DFT results

Compound, Symmetry, System, Method, Result
tetragonal ordered Ca₀.₅Sr₀.₅O₂, No. 97, +3% uniaxial strain along [001], vdW-DF2, lowest ω_opt(Γ) (< 0 if imaginary) 157.5 cm^-1
cubic Zn₂AlTaO₆, No. 225, -, MACE-MPA-0 (machine-learned potential), lowest ω_opt(Γ) (< 0 if imaginary) -316.1 cm^-1
tetragonal WGeSi, No. 107, at 12 GPa, DFT (PBEsol), lowest ω_opt(Γ) (< 0 if imaginary) 206.7 cm^-1
tetragonal Fe₂CoPd, No. 123, -3% biaxial strain in the (001) plane, EAM (force field), lowest ω_opt(Γ) (< 0 if imaginary) 118.0 cm^-1
wurtzite AlAs, No. 186, +3% biaxial strain in the (0001) plane, revPBE+D3(BJ), lowest ω_opt(Γ) (< 0 if imaginary) 69.07 cm^-1
trigonal ordered In₀.₂₅Ga₀.₇₅Te₀.₂₅Se₀.₇₅, No. 156, -, r2SCAN+D3(BJ)-ATM, lowest ω_opt(Γ) (< 0 if imaginary) 16.51 cm^-1
cubic Cu₂O, No. 224, "+3% uniaxial strain along [111], other dimensions held", PBE+U, lowest ω_opt(Γ) (< 0 if imaginary) 59.93 cm^-1
cubic WC, -, -0.5% biaxial strain in the (110) plane, DFT (PBEsol), lowest ω_opt(Γ) (< 0 if imaginary) 420.6 cm^-1
hexagonal InBN₂, No. 187, -, DFT (LDA), lowest ω_opt(Γ) (< 0 if imaginary) -298.3 cm^-1
cubic Ca₆SnO₈, No. 225, -, SevenNet-0 (machine-learned potential), lowest ω_opt(Γ) (< 0 if imaginary) 119.8 cm^-1
trigonal ordered Ga₀.₅Al₀.₅As₀.₅Sb₀.₅, No. 156, -, DFT (PBE), lowest ω_opt(Γ) (< 0 if imaginary) 49.02 cm^-1
wurtzite CdSe, -, -, DFT (PBE), lowest ω_opt(Γ) (< 0 if imaginary) 34.60 cm^-1
orthorhombic ordered Ge₀.₂₅Si₀.₇₅, No. 31, -1.5% biaxial strain in the (010) plane, GFN1-xTB (tight binding), lowest ω_opt(Γ) (< 0 if imaginary) 80.06 cm^-1
monoclinic Mg₅Zn₂O₇, No. 12, +4.5% uniaxial strain along [010], DFT (PBEsol), lowest ω_opt(Γ) (< 0 if imaginary) 131.0 cm^-1; direction-averaged optical dielectric constant 3.799; long-wavelength refractive index n_∞ averaged over polarisation directions 1.949
orthorhombic Ge₅Si, No. 44, -1% uniaxial strain along [100], DFT (PBEsol), lowest ω_opt(Γ) (< 0 if imaginary) 74.74 cm^-1
tetragonal Y₂BiO₂, No. 139, -0.75% biaxial strain in the (001) plane, DFT (PBEsol), lowest ω_opt(Γ) (< 0 if imaginary) 64.18 cm^-1